formula & space group & functional & remark & theoretical bandgap [eV] \\
\hline
orthorhombic AlSmO3 & Pnma & DFT-HSE06 & 4f levels left out & 6.1 \\
orthorhombic ordered Mg2.5Zn0.5N2 & Pmmn & DFT-HSE06 & - & 2.1 \\
tetragonal ordered MgSn0.5Si0.5As2 & I-4 & DD-r2SCANH with spin-orbit coupling & - & 2.0 \\
tetragonal In3ScS6 & I41/amd & DD-RSH-CAM with spin-orbit coupling & - & 2.2 \\